DFT results

Q: What does r2SCAN+rVV10 on rev-vdW-DF2 geometries give for an ordered monolayer of the phosphonic acid C11H23O3P (R-PO(OH)2 → RPO3H* + H*, R = undec-10-enyl, H* on a surface anion) on Al₂O₃(0001) (α phase, clean surface) (remark: this kind of calculation missed its lab check; at one density or more, protons moved, so the layer isn't quite the equation's product; at one density or more, includes a rearrangement of the surface)?
A: The optimal packing density among 2.56, 3.41 and 5.11 (lowest energy per molecule) is 2.56 molecules/nm².

Task: estimate the rev-vdW-DF2 result for an ordered monolayer of the thiol C6HF5S (R-SH → RS* + ½ H2, R = pentafluorophenyl) on (111) face of bare copper (remark: this kind of calculation missed its lab check; without the metal adatoms that real thiolates bind).
Answer: optimal packing density among 2.6, 3.04 and 3.64 (lowest energy per molecule) 3.04 molecules/nm²

Task: estimate the r2SCAN+rVV10 on rev-vdW-DF2 geometries result for an ordered monolayer of the thiol C11H22S (R-SH → RS* + H*, R = undec-10-enyl, H* on a surface anion) on bare Cu2O(111) (remark: this kind of calculation missed its lab check; a non-stoichiometric surface may be more stable; at one density or more, the molecules pull a cation off the surface, and may etch it; at one density or more, includes a rearrangement of the surface).
Answer: energetically most favourable coverage on a per-molecule basis, of 3.23 and 4.84 3.23 molecules/nm²

Task: estimate the r2SCAN+rVV10 on rev-vdW-DF2 geometries result for an ordered monolayer of the thiol C11H22S (R-SH → RS* + H*, R = undec-10-enyl, H* on a surface anion) on bare monoclinic WO3(001) (remark: this kind of calculation missed its lab check; at one density or more, protons moved, so the layer isn't quite the equation's product).
Answer: energetically most favourable coverage on a per-molecule basis, of 1.84 and 3.69 3.69 molecules/nm²

Task: estimate the BEEF-vdW on rev-vdW-DF2 geometries result for an ordered monolayer of the carboxylic acid C3H6O2 (R-COOH → RCOO* + H*, R = ethyl, H* on a surface anion) on clean monoclinic HfO₂(001) (remark: this kind of calculation missed its lab check; at one density or more, includes a rearrangement of the surface).
Answer: energetically most favourable coverage on a per-molecule basis, of 2.53 and 3.79 2.53 molecules/nm²

Task: estimate the rev-vdW-DF2 result for an ordered monolayer of the thiol C4H10S (R-SH → RS* + ½ H2, R = butyl) on bare W(110) (remark: this kind of calculation missed its lab check).
Answer: optimal packing density among 3.54, 4.04 and 4.72 (lowest energy per molecule) 3.54 molecules/nm²

Task: estimate the r2SCAN+rVV10 on rev-vdW-DF2 geometries result for an ordered monolayer of the thiol C10H5F17S (R-SH → RS* + ½ H2, R = 1H,1H,2H,2H-perfluorodecyl) on (110) face of bare molybdenum (remark: this kind of calculation missed its lab check).
Answer: optimal packing density among 2.38, 2.86 and 3.58 (lowest energy per molecule) 2.86 molecules/nm²

Task: estimate the BEEF-vdW on rev-vdW-DF2 geometries result for an ordered monolayer of the amine C6H7N (R-NH2 → RNH2*, R = phenyl) on TiO₂ (anatase, (101) surface, no adsorbates) (remark: this kind of calculation missed its lab check).
Answer: optimal packing density among 2.58, 3.45 and 5.17 (lowest energy per molecule) 2.58 molecules/nm²

Q: What does rev-vdW-DF2 give for an ordered monolayer of the phosphonic acid C4H11O3P (R-PO(OH)2 → RPO3* + H2, R = butyl) on bare Ru(0001) (remark: this kind of calculation missed its lab check)?
A: The optimal packing density among 3.17, 3.97 and 4.54 (lowest energy per molecule) is 3.97 molecules/nm².

Task: estimate the optB88-vdW on rev-vdW-DF2 geometries result for an ordered monolayer of the silanetriol C11H24O3Si (O-H* + R-Si(OH)3 → O-Si(OH)2R* + H2O, R = undec-10-enyl) on α-quartz SiO₂(0001) slab with a geminal hydroxyl coverage of 9.7 OH/nm² (remark: this kind of calculation missed its lab check; the silanes aren't cross-linked; at one density or more, includes a rearrangement of the surface).
Answer: energetically most favourable coverage on a per-molecule basis, of 3.25 and 4.87 4.87 molecules/nm²

Q: What does rev-vdW-DF2 give for an ordered monolayer of the thiol C10H5F17S (R-SH → RS* + ½ H2, R = 1H,1H,2H,2H-perfluorodecyl) on (111) face of bare silver (remark: this kind of calculation missed its lab check; without the metal adatoms that real thiolates bind)?
A: The optimal packing density among 2.32, 2.78 and 3.47 (lowest energy per molecule) is 2.32 molecules/nm².

Q: What does optB88-vdW on rev-vdW-DF2 geometries give for an ordered monolayer of the carboxylic acid C5H10O2 (R-COOH → RCOO* + ½ H2, R = butyl) on uncoated TiN(100) substrate (remark: this kind of calculation missed its lab check)?
A: The optimal packing density among 3.2, 3.74 and 4.48 (lowest energy per molecule) is 4.48 molecules/nm².